- B₂HoNi₂ (C2/c, No. 15): r2SCAN meta-GGA formation energy from the elements -0.62 eV/atom
- AsSn₃Ta₁₂ (Pmmm, No. 47): r2SCAN meta-GGA average Bader volume per Ta atom 17.3 Å3, average Bader volume per Sn atom 20.9 Å3, average Bader volume per As atom 19.8 Å3
- C₂₂H₂₆Br₂N₂O₂ (P-1, No. 2): r2SCAN+rVV10 shifted to the HSE06 gap refractive index (589 nm, 32° from c) 1.59, index of refraction at 27° to the a-axis for a wavelength of 589 nm 1.87, refractive index (589 nm, 58° from c) 2.06
- MgNiSi (Pnma, No. 62): r2SCAN meta-GGA absorptive part of the interband relative permittivity at 0.5 eV 39, absorptive part of the interband relative permittivity at 0.75 eV 48, absorptive part of the interband relative permittivity at 1 eV 47, absorptive part of the interband relative permittivity at 1.25 eV 31, absorptive part of the interband relative permittivity at 1.5 eV 25, absorptive part of the interband relative permittivity at 2 eV 13
- ordered TeBr₀.₅Cl₀.₅ (C2/m, No. 12): r2SCAN+rVV10 shifted to the HSE06 gap theoretical absorption onset relative to the band gap 0.50 eV, threshold energy for direct absorption of 10 per micrometer 2.30 eV, 589 nm absorption coefficient due to k-conserving transitions 6.2 per μm, maximum theoretical PV efficiency for a 0.5-micrometer-thick absorber (direct absorption only) 20.0 %
- As₂RhSi₃ (P1, No. 1): r2SCAN meta-GGA mean atomic volume 18.0 A^3/atom
- CuLa₂Pd₂ (Immm, No. 71): r2SCAN meta-GGA free-carrier plasma frequency 3.86 eV, √⟨v_F²⟩ 4.09 ×10⁵ m/s, electrical resistivity times electron MFP 14.8 ×10⁻¹⁶ Ω m², plasma frequency along the direction where it is lowest 3.32 eV, Drude plasma energy (maximum over directions) 4.19 eV, ρλ product along the best axis 12.5 ×10⁻¹⁶ Ω m²
- ScNiPdZn (F-43m): r2SCAN meta-GGA N(EF) 0.63 per eV per atom
- Th6Mn23-type Fe₂₃Yb₆: r2SCAN meta-GGA formation energy from the elements 0.06 eV/atom
- Ag₂AlMg₃ (Fd-3m, No. 227): r2SCAN meta-GGA colour parameter L* 91, a* 0.00, CIELAB b* 3, colour coordinate C* (CIELAB) 3
- C₉H₆CoN₈O₂ (C2, No. 5): r2SCAN+rVV10 C46 -1.3 GPa
- InNi₂Sn₂ (Pmmn, No. 59): r2SCAN meta-GGA absorption cross section per particle volume (C_abs/V) for a small sphere immersed in water, 400 to 700 nm 17 μm²/μm³, absorption cross section per particle volume (C_abs/V) for a small sphere immersed in water, 700 to 1350 nm 4.2 μm²/μm³
- BaScSe₃ (C2/m, No. 12): r2SCAN+rVV10 electron occupation of the 5p subshell per barium atom 6.0, centroid of the occupied Ba 5p PDOS (E_VBM = 0) -12.44 eV, electron occupation of the 3d subshell per scandium atom 1.7, electron occupation of the 4p subshell per selenium atom 4.9, centroid of the occupied Se 4p PDOS (E_VBM = 0) -1.85 eV
- IrPS (P213): r2SCAN meta-GGA average Bader volume per Ir atom 16.2 Å3, average Bader volume per P atom 13.4 Å3, average Bader volume per S atom 15.9 Å3
- HfZr2In (P4/mmm): r2SCAN meta-GGA colour parameter L* 80, a* 2, CIELAB b* 3, colour coordinate C* (CIELAB) 4
- CaCl₆Zr (P-31c, No. 163): r2SCAN+rVV10 mean atomic volume 26.4 A^3/atom